Simulation summary

Compound  Symmetry  System  Method  Remark  Result
ScSCl  Pmmn  2D sheet, 1 layer  TASK  -  orientationally averaged effective hole mass (harmonic average) 0.511 m_e
ThCr2Si2-type NpCo2Si2  -  arsenic-for-silicon substitution, 1 in 10  DFT-PBEsol  not the ground state  substitution energy E_sub 0.2 eV
Nb-Au compound NbAu4  I4/m  (1 1 0) facet, 13.5 Å film  MS-PBEl  -  work function Φ 5.1 eV
V-Ru-Ga compound V2Ru2Ga  Cmcm  (1 1 0) facet, 5.9 Å film  OFR2  -  calculated band gap Eg 0.0 eV
Mo-Al compound Mo3Al8  C2/m  tin-for-aluminum substitution (site 2 of 4), 1 in 24  DFT-r2SCAN  -  electronic DOS in a window of about ±0.4 eV centered on the Fermi energy 0.190 states/eV per atom
Cu-Al-Sn compound Cu14AlSn  Amm2  neutral copper vacancy (site 7 of 7), 48-atom cell  DFT-r2SCAN  -  mean radial shift ⟨Δr⟩ of the defect's first neighbours (negative if inward) -0.024 Å; maximum change in position of a host atom 0.285 Å
Ag-Al compound Ag2Al  P21/m  -  DFT-HSE06  doubtful: it includes the strain energy of another functional's geometry  formation energy -0.1 eV per atom
Fe5Sn  P-3m1  (10-10) surface, 3.5 Å film  HISS  doubtful: it includes the strain energy of another functional's geometry  surface energy γ 1.7 J/m2
silver chromium oxide Ag2CrO2  P-3m1  neutral silver antisite on the chromium site, 35-atom cell  DFT-r2SCAN  -  electronic DOS in a window of about ±0.4 eV centered on the Fermi energy 0.267 states/eV per atom; spin polarisation near the Fermi level 78.89 %; net spin magnetization integrated over the cell 14.27 μB; largest on-site spin moment 2.324 μB
Ti-Ni-Zn-Al compound TiNi2ZnAl4  C2/m  hafnium-for-titanium substitution, 1 in 4  optB88-vdW  -  electronic DOS in a window of about ±0.4 eV centered on the Fermi energy 0.417 states/eV per atom
Pd-Au-In compound Pd9AuIn2  P4/mmm  neutral palladium vacancy (site 2 of 4), 24-atom cell  DFT-PBEsol  -  electronic DOS in a window of about ±0.4 eV centered on the Fermi energy 0.802 states/eV per atom
V7Si  I4/mmm  (100) surface, 8.4 Å film  DFT (LDA)  doubtful: it includes the strain energy of another functional's geometry  surface energy γ 2.8 J/m2
hafnium titanium tin selenide HfTiSnSe6  Cm  -  HSE06+D3  -  average bond length from Se to its 3 closest atoms 2.640 Å
Ge3BiGaTe6  Cm  neutral germanium vacancy (site 1 of 3), 33-atom cell  rVV10  -  electronic DOS in a window of about ±0.4 eV centered on the Fermi energy 0.447 states/eV per atom
cobalt nickel germanide CoNiGe  -  (10-10) surface slab, about 11 Å thick (on the ordered crystal's own axes)  DFT-HSE06  doubtful  work function Φ 4.5 eV
ordered TlO3Br0.5Cl0.5  R3m  -  MACE-MPA-0 (machine-learned potential)  doubtful: it relaxed to a cell whose proportions differ from the given one's by over 8%  incompressibility 18 GPa
yttrium aluminum oxide Y6Al2O  Fm-3m  (1 1 1) facet, 21.8 Å film  DFT-HSE06  -  work function Φ 3.6 eV
Hf-Ni-Al compound HfNi4Al3  P4/mmm  gallium-for-aluminum substitution (site 3 of 3), 1 in 12  DFT-r2SCAN  -  substitution energy E_sub 0.6 eV
GaAlN2  P4/nmm  neutral Al vacancy, 32-atom cell  DFT-PBEsol  doubtful: the moment doesn't fit the electron count, so bands are partly filled on this k-mesh  net spin magnetization integrated over the cell 1.948 μB; largest on-site spin moment 0.342 μB
strontium rhodium arsenide SrRhAs  P213  (0 0 1) facet, 6.5 Å film  HISS  doubtful: it includes the strain energy of another functional's geometry  surface energy γ 1.0 J/m2
silver chromium titanium sulfide AgCrTiS4  I212121  tantalum-for-titanium substitution, 1 in 4  DFT-r2SCAN  -  a-axis length 7.174 Å; unit-cell parameter b 7.362 Å; c-axis lattice parameter 10.25 Å; ⟨d⟩ from the doped site to its 6 NNs 2.462 Å; volume change per atom 0.372 %
Y-Au-Sn compound Y6Au5Sn  Cmmm  (0 1 0) facet, 7.6 Å film  DFT-PBEsol  -  work function Φ 3.4 eV
Pt-Pd compound Pt8Pd  I4/mmm  (1 1 0) facet, 17.6 Å film  DFT-r2SCAN  -  surface energy γ 2.1 J/m2
Pb3SSe2  P-3m1  (11-20) facet, 4.3 Å film  DFT-r2SCAN  -  IP 4.9 eV
AlBiS2  P2/c  (110) surface, 9.6 Å film  WC  -  calculated band gap Eg 0.6 eV
Ti-Ir-Zn-Ga compound TiIrZnGa  F-43m  (1 1 0) facet, 10.8 Å film  WC  doubtful: it includes the strain energy of another functional's geometry  surface energy γ 1.7 J/m2
Te4AsP3S2  Cm  -  rVV10  -  formation energy 0.0 eV per atom
TiCuSn4  P4/mcc  (101) surface, 8.4 Å film  DFT-PBEsol  -  surface energy γ 0.8 J/m2
Sr2GeO4  P21/c  silicon-for-oxygen substitution (site 3 of 4), 1 in 16  r²SCAN+D3(BJ)  doubtful: it includes the strain energy of another functional's geometry  substitution energy E_sub 7.6 eV
sodium calcium yttrium fluoride NaCaYF6  P3  neutral hydrogen interstitial defect, 27-atom cell, from the pure elements  MS1  doubtful: it includes the strain energy of another functional's geometry  defect formation enthalpy ΔHf 3.0 eV
lanthanum zirconium nickel germanide LaZrNi2Ge2  P-3m1  -  HISS  -  calculated band gap Eg 0.0 eV
Co5Ni  P-62m  (10-10) surface, 14.8 Å film  DFT (LDA)  -  work function Φ 4.8 eV